Simulation summary

PET-MAD-S 1.6 (machine-learned potential) run on Zr4PdAu (space group P4/mmm) finished: stiffness matrix element C44 = 61.85 GPa, polycrystalline Poisson's ratio ν (Hill average) = 0.356, speed of sound (longitudinal, polycrystalline) = 4.046 km/s, polycrystalline transverse sound velocity = 1.911 km/s, Debye characteristic temperature from elastic data = 233.4 K